When GaRu4Sc2Sn (space group P4/mmm) is calculated with r2SCAN, the density of states within about 0.2 eV of the Fermi level is 1.035 states/eV per atom.
We ran mBEEF on LaMg3Sc2 (space group P4/mmm) and found that its density of states within about 0.2 eV of the Fermi level is 0.981 states/eV per atom.
When LuIrAl (space group P-62m) (-3.6% biaxial strain in the (0001) plane) is calculated with LDA, the density of states within about 0.2 eV of the Fermi level is 0.773 states/eV per atom.
When BaRu2BiP (space group I4mm) is calculated with HSE06, the density of states within about 0.2 eV of the Fermi level is 0.351 states/eV per atom, the shear modulus (Hill average) is 32.32 GPa, the Young's modulus (Hill average) is 83.89 GPa, the elastic constant C11 is 132.5 GPa, the elastic constant C12 is 79.23 GPa and the elastic constant C13 is 54.57 GPa.
We ran HSE12 on ZrNi4S4 (space group I-42m) and found that its density of states within about 0.2 eV of the Fermi level is 0.524 states/eV per atom.
When AgAl2S4 (space group P-42m) (+1.5% biaxial strain in the (001) plane, other dimensions held) is calculated with PBEsol, the density of states within about 0.2 eV of the Fermi level is 0.614 states/eV per atom, the energy relative to the unstrained cell is 3.399 meV/atom and the mean in-plane stress, positive in tension is 1.571 GPa.
We ran LAK on GaPdV6 (space group Pm-3) (on the lattice of Cr6PdGa) (remark: doubtful: a missing or small moment may come from starting with too little spin, or none) and found that its density of states within about 0.2 eV of the Fermi level is 1.352 states/eV per atom.
We ran LDA on anti-CdI2-type CTa2 (-4.5% biaxial strain in the (10-10) plane) and found that its density of states within about 0.2 eV of the Fermi level is 0.266 states/eV per atom.